{"compound": "Ba₂CdO₃", "space_group": "Immm", "method": "r2SCAN, without spin-orbit coupling, over all directions", "electron band mass [m_e]": 0.65}